Computed values

Compound  System  Method  Remark  Result
free-standing (001) slab of polar orthorhombic (Pca21) ZrO2 with 6 cation layers  polar axis c, at -3% biaxial strain, bare, faces named by its polarization as cut  one-shot HSE06 on r2SCAN+rVV10 orbitals and geometries  not checked against measurements; the film left that phase as it relaxed, and what it became depends on the search  (E_slab − N·E_bulk)/(2A), with E_bulk at the same strain as the slab 1.202 J m-2; energy relative to the unstrained bulk monoclinic (P21/c) phase 461.2 meV per cation
free-standing (101) slab of polar orthorhombic (Pca21) HfO2 with 8 cation layers  polar axis c, in-plane lattice relaxed, with areas as cut, bare, faces named by its polarization as cut  one-shot HSE06 on r2SCAN+rVV10 orbitals and geometries  not checked against measurements; the film left that phase as it relaxed, and what it became depends on the search  surface excess energy per unit area relative to the parent crystal, averaged over both sides 1.084 J m-2; ΔE vs. bulk monoclinic (P21/c) 379.7 meV per cation
a free-standing (001) film of 6 cation layers cut from polar orthorhombic (Pca21) Hf0.5Zr0.5O2  polar axis c, Hf and Zr in alternate planes, with 2 HCl taken up on each face per 26 Å² cell, faces named by its polarization as cut  one-shot HSE06 on r2SCAN+rVV10 orbitals and geometries  not checked against measurements; the film left that phase as it relaxed, and what it became depends on the search  slab energy in excess of the bulk crystal and free HCl at 0 K, divided by the total area of both surfaces -0.066 J m-2; energy above the monoclinic bulk (space group P21/c), with HCl referenced to the free molecule at 0 K 48.6 meV per cation